## Ge(111) surface with 2/3 ML of Cl and 1/3 ML of H at a strain of +0.5%
VASP (PBE) results
surface grafting energy: -0.334 eV per site